DFT results

formula, symmetry, functional, formation energy from the elements [eV per atom]
NiMn3, "Fm-3m, no. 225", DFT (r2SCAN), -0.12
PdTaTiHf, "P4mm, no. 99", DFT (r2SCAN), -0.31
Sr(N3)Cl, P21/m, DFT (r2SCAN), -1.03
CoU2F10·8H2O, "P2_1/c, no. 14", r²SCAN+U+rVV10, -2.00
AlAu6MgBa2, "R-3m, no. 166", DFT (r2SCAN), -0.64
KBSe2, R-3c, r²SCAN+rVV10, -0.76
C18H14AuCl2PS, "P-1, no. 2", r²SCAN+rVV10, -0.03
Fe2TlRbI8, "C2/m, no. 12", r²SCAN+U+rVV10, -0.54
RuNb, "Pmma, no. 51", DFT (r2SCAN), -0.29
Ni12Sr2P7, "P-6, no. 174", DFT (r2SCAN), -0.65
PtMo3Ta4, "Pmmm, no. 47", DFT (r2SCAN), -0.33
Zn2AlSbO12H12, "P-3, no. 147", r²SCAN+rVV10, -1.44
Co2Mg2La3, "C2/m, no. 12", DFT (r2SCAN), 0.01
CdAcIO6, "P312, no. 149", DFT (r2SCAN), -1.61
Cd2PbBr6, "C2/m, no. 12", r²SCAN+rVV10, -1.02
FeMnSi2O6, "C2/c, no. 15", r²SCAN+U, -2.59